Computed values

dolomite-type SrSnB2O6 was studied in DFT-r2SCAN, where its root-mean-square displacement of Sr along one axis at 298 K equals 0.087 Å, its root-mean-square displacement of Sn along one axis at 298 K equals 0.066 Å, its root-mean-square displacement of B along one axis at 298 K equals 0.076 Å and its root-mean-square displacement of O along one axis at 298 K equals 0.091 Å.
Within DFT-r2SCAN, OsInBa2O6 (Fm-3m) is found to have a cell volume per atom of 14.0 Å³ per atom.
Within DFT-r2SCAN, LiZn(CO3)(OH) (Pmn2_1) is found to have a heat capacity per unit mass at constant volume and 298 K of 0.799 J g⁻¹ K⁻¹.
Within r2SCAN + SOC, p-type transport in Sr4AsNTe (Cmcm) (remark: The undoped crystal's own electrons and holes change the coefficient by 10 μV/K or more up to 10¹⁸ per cm³ at 600 K and up to 10¹⁹ at 900 K, and the second set's often at heavier doping and lower temperature too. Those values hang on the gap, and on giving electrons and holes the same relaxation time. r2SCAN usually makes a gap too narrow. HSE06 gives these bands a gap of 1.13 eV) is found to have a maximum power factor per unit relaxation time (PF/τ) at 300 K of 8.7 ×10¹⁰ W/(m K² s), a maximum power factor per unit relaxation time (PF/τ) at 600 K of 24 ×10¹⁰ W/(m K² s) and a maximum power factor per unit relaxation time (PF/τ) at 900 K of 40 ×10¹⁰ W/(m K² s).